Computed values

| Crystal | Symmetry | Case | Functional | Result |
|---|---|---|---|---|
| La3Cr2N6 | I4/mmm | spins ferromagnetic | MS-PBEl | D(E) averaged from about 0.4 eV below to about 0.4 eV above E$_{F}$ 0.460 states/eV per atom; electron spin polarization in an energy window around E$_{F}$ 82.57 %; largest atomic spin magnetic moment 1.495 μB |
| Zn$_{6}$SnSiNF | F-43m | - | DFT-HSE06 | volume per atom 15.7 Å³/atom |